compound	space group	system	method	E_vac − E_CBM [eV]
orthorhombic Ca₂Ge (010) surface	No. 62	t_film = 9.6 Å	HSE	2.56